DFT results

r²SCAN+rVV10//rev-vdW-DF2 gives Ru(C2H5) adsorbed on Ru(10-11) (remark: the same calculation in rev-vdW-DF2 missed its lab check) a formation energy (against Ru(s), CH4(g) and H2(g)) of 1.30 eV.

HISS predicts that interstitial H near SiO<sub>2</sub> on the (0001) and (000-1) faces of 4H-SiC (1.1 Å into the amorphous SiO2 from interface 2, the C face, (000-1), of 4H-SiC against SiO2, bonded to 1 O at charge +1, bonded to 1 O at charge -1, Fermi level at the VBM of 4H-SiC, against H2 molecules) (remark: one site in one model; probably a metastable form; not checked against measurements) has a formation energy (charge 0) of 1.52 eV.

r²SCAN gives an interstitial O2 molecule in amorphous In-Zn oxide (In:Zn = 1:1) (at a site beside a void where it rests at charge 0 as a triplet O2 molecule, with O bonded to In at 2.60 Å, and O bonded to Zn at 2.29 Å, Zn at 2.40 Å, Fermi level at the conduction band minimum, against O2 gas) (remark: a learned potential made the glass; not checked against measurements, and a related check on crystals missed; without dispersion; one site in one model; includes a lasting rearrangement of the glass) a formation energy (charge -1) of 0.85 eV.

HSE gives nitrogen incorporated in place of oxygen in an amorphous Ga-Zn-O network (Ga-to-Zn ratio of 5 to 1) (on a threefold O site with Ga (1.84, 1.86 Å) and Zn (2.03 Å) neighbors in the defect-free host, Fermi energy at the conduction band edge, with respect to ½N<sub>2</sub> and ½O<sub>2</sub>) (remark: a learned potential made the glass; not checked against measurements, and a related check on crystals missed; a single hole may be bound too weakly; one site in one model) a formation energy (charge 0) of 4.58 eV.

r²SCAN+rVV10//rev-vdW-DF2 predicts that HfH adsorbed on the Hf/N-terminated HfN(100) surface (remark: the same calculation in rev-vdW-DF2 missed its lab check) has a formation energy (against Hf(s) and H2(g)) of 1.11 eV.

HISS predicts that an O vacancy near the interface of amorphous Al2O3 on amorphous InGa3Zn2O8 (1.9 Å into the amorphous Al2O3 from interface 2, at a site bonded to 2 Al, Fermi level at the VBM of amorphous InGa3Zn2O8, against O2 molecules) (remark: one site in one model; not converged with the cell's size; a lower structure may be missing; not checked against measurements) has a formation energy (charge +2) of -2.98 eV.

DD-PBE0 predicts that O interstitial in amorphous In-Zn-O (In:Zn = 1:5) (site mean, E<sub>F</sub> set to the CBM, μ = ½E(O<sub>2</sub>)) (remark: a learned potential made the glass; not checked against measurements, and a related check on crystals missed) has a formation energy (charge 0) of 0.80 eV and a formation energy (charge -2) of -1.23 eV.

optB88-vdW//rev-vdW-DF2 gives OH adsorbed on Mo(110) precovered with 5.3 Cl per nm² (1.12 nm² cell) (remark: the same calculation in rev-vdW-DF2 missed its lab check on clean surfaces) a formation energy (against H2O(g) and H2(g)) of -1.17 eV and a change in adsorption energy from the clean surface (positive if weaker) of 0.30 eV.